Computed values

According to binary-encounter-Bethe (BEB) theory on Hartree-Fock orbitals with an ωB97M-V threshold, gaseous InCl(OEt) (name: chloro(ethoxo)indium) (remark: not checked against measurements) has a total electron-impact ionization cross section at 10 eV of 0.153 Å², a total electron-impact ionization cross section at 12 eV of 0.422 Å², a total electron-impact ionization cross section at 15 eV of 1.82 Å², a total electron-impact ionization cross section at 20 eV of 4.75 Å², a total electron-impact ionization cross section at 30 eV of 8.86 Å² and a total electron-impact ionization cross section at 50 eV of 12.6 Å².
At the PBEsol + dilute-defect thermodynamics with r²SCAN vibrations level, a silicon-on-lanthanum antisite defect in LaSi2 (I41/amd, No. 141) (remark: not checked against measurements) shows a log10 ceq (per lattice site) at 400 °C, stoichiometric composition of -8.1, a lg cd at thermal equilibrium, 400 °C, +0.2 at.% La off stoichiometry, cd per lattice site of -23.6 and a lg cd at thermal equilibrium, 400 °C, +0.2 at.% Si off stoichiometry, cd per lattice site of -2.7.
According to optB88-vdW//rev-vdW-DF2, the reaction Mo(C6H6)* + O* → Mo* + cyclo[CH(O)CHCHCHCHCH]* on Mo(321) (remark: the same calculation in rev-vdW-DF2 missed its lab check; the barrier may be far too high, as the path may not begin at the reactant's lowest pose; only an estimate, as no saddle converged) has a ΔE‡ from the separately adsorbed reactants of 2.39 eV.
At the r2SCAN level, hydrogen at an interstitial site adjacent to hydrogen at an interstitial site in fluorite CaF2 (lowest-energy structure taken separately for each charge) (remark: not checked against measurements) shows a minimum principal component of the elastic dipole tensor for q = 0 (positive = expansive) of 2.2 eV, an intermediate principal elastic dipole component, charge 0 (sign convention: positive = expansive) of 3.1 eV and a highest principal component of the elastic dipole tensor, P_max (charge state 0, positive for expansion of the host) of 3.1 eV.
According to r²SCAN+rVV10, butanethiol adsorbed on Si-H-terminated α-cristobalite SiO2(101) (4.9 groups/nm²) (slab cell with a surface area of 1.63 nm²) has a shortest hydrogen–silicon distance, from the molecule to the surface of 2.99 Å and a net Bader charge of the adsorbed molecule of 0.01 e.
At the r2SCAN level, carbon at the coincidence-lattice interface of iridium (111) with the nitrogen-terminated (111) face of TiN (solute coverage 1 atom per 1.02 nm², 16:13 coincidence cell, 13.9° rotation, TiN strained 0.8% and 0.8%) (remark: not checked against measurements; an idealized interface, with no sites tried inside the TiN) shows a lowest segregation energy, referenced to an interstitial site in bulk Ir (negative values favour segregation) of -1.54 eV.
At the CCSD(T)//ωB97X-D3(BJ) level, the gas-phase dissociative electron attachment e⁻ + GaMe(NHMe) → Ga(NHMe) + CH3⁻ (remark: not checked against measurements) shows a minimum energy thermochemically required for the reaction at 0 K of 1.06 eV.
According to ωB97M-V//ωB97X-D3(BJ), the gas-phase dissociation Ga(NHMe)3⁺ → Ga(NHMe)2 + NHMe⁺ (rearranged) (remark: not checked against measurements) has a dissociation energy D_0 of 1.54 eV.
According to r²SCAN+rVV10, AlMe2(OiPr) adsorbed on Ru(0001), with a full layer of H in fcc hollows (coverage 0.99 per nm², intact) (remark: at best metastable, as a reacted form is lower in r2SCAN+rVV10) has a shortest bond length between an H atom of the adsorbate and an Ru atom of the surface of 2.39 Å, a largest change in C-O bond length on adsorption of -0.022 Å, a largest change in C-H bond length on adsorption of 0.016 Å and a largest change in Al-O bond length on adsorption of 0.010 Å.
According to optB88-vdW//r²SCAN+rVV10, the reaction [C6H5N]H* + Hf(NMe2)4 → [C6H5N]Hf(NMe2)3* + HNMe2 (Hf(NMe2)4 = tetrakis(dimethylamido)hafnium) at a full inhibitor layer of aniline (bound by aniline + OH* → C6H6N* + H2O; 4.2 per nm²) on a-HfO2 slab with 6.7 surface OH per nm² (slab cell with a surface area of 1.19 nm²) (remark: not checked against measurements; a higher saddle may lie on the way; an unconfirmed saddle; one patch of a glass that a learned potential made) has a transition-state energy relative to the separated reactants of 0.80 eV and a reaction barrier from the adsorbed state of 1.77 eV.
At the LDA level, gadolinium- and scandium-doped Pca2_1 HfO2 with the two dopants on 6.25% and 6.25% of the cation sites respectively and 3.12% of the O sites vacant for charge compensation (σ = 0, Hf28Gd2Sc2O62 SQS (one configuration), homogeneous P reversal through P4_2/nmc) (remark: the same calculation in r2SCAN+rVV10 missed its lab check; real films switch at far lower fields) shows an intrinsic switching field from the maximum slope of the energy path, forward of 9.6 MV/cm and an intrinsic coercive field from the maximum slope of the switching path, backward of 6.0 MV/cm.
At the r2SCAN level, an O atom (bonded to 2 In and 1 Ga; 3.21 Å from the defect) at interstitial H (charge -1; as H on metal; nearest metals In at 1.7 Å, In at 3.1 Å, In at 3.2 Å, Ga at 3.4 Å and Ga at 3.5 Å) in a-InGaZnO (In:Ga:Zn = 2:2:1) (remark: not checked against measurements; a learned potential made the glass; usually not the lowest form at this charge; includes a lasting rearrangement of the glass; without the cell's charged background, about 0.2 eV higher per unit of positive charge; with the core hole its sign may differ) shows an initial-state chemical shift of the O 1s binding energy from its mean in the defect-free film of -0.11 eV and a ΔEB(O 1s, initial state) with respect to the same site in the defect-free cell of 0.08 eV.
At the HSE06 level, Ga on As's site near the interface of pseudomorphic Al0.25Ga0.75As on GaAs(001) (4.9 Å into the Al0.25Ga0.75As from interface 1, at a site bonded to 1 Al + 3 Ga) (remark: one site in one model; this method missed its lab check) shows an effective correlation energy U (negative for negative-U behavior), charge state 0 of 0.38 eV and an effective correlation energy U (negative for negative-U behavior), charge state -1 of 0.37 eV.
At the LAK on r²SCAN geometries level, In2O3 (Ia-3) doped on In sites at an atomic ratio Si/(Si + In) = 6.25% (1.9×10²¹ cm⁻³) (neutral impurity under periodic boundary conditions, site surrounded by 6 O, site-symmetry group -3, cell held at the undoped r2SCAN lattice, without spin-orbit coupling) (remark: the same calculation in HSE06 missed its lab check; another form is close in energy, and other methods may prefer it) shows a calculated host band gap change from the same number of free electrons alone (jellium countercharge, no dopant atoms) of -0.014 eV, a shift of the absorption edge to higher energy in the dopant-free host with the same number of extra electrons in jellium of 1.671 eV, a conductivity effective mass of the undoped host with an equal electron concentration in jellium of 0.462 m_0 and an unscreened plasma frequency of the undoped host with the same number of electrons in a jellium background of 2.39 eV.
At the r²SCAN with HSE06 band edges + a hydrogenic model with r²SCAN's band mass level, a fluorine-for-nitrogen substitution in InN (for atomic reservoirs at Δμ(F) = -3.76 eV and Δμ(N) = -0.2 eV, zero being the pure element) (remark: an unsure finite-size correction; not checked against measurements) shows a formation energy at the VBM for charge state +1 of -1.16 eV and a formation energy at the VBM for charge state 0 of -0.49 eV.
At the r2SCAN level, an O atom (bonded to 2 In, 1 Ga and 1 Zn; 3.66 Å from the defect) at an O vacancy (charge 0; the missing O was bonded to 2 In and 1 Ga; nearest metals In at 1.7 Å, In at 1.8 Å, Ga at 2.4 Å, Ga at 3.5 Å and In at 3.7 Å) in InGaZnO4 quenched into the amorphous state at 270 K ps⁻¹ (remark: such values missed their lab check; a learned potential made the glass; includes a lasting rearrangement of the glass) shows an oxygen-17 quadrupolar coupling C_Q of 2.16 MHz and an EFG asymmetry parameter η of 0.46.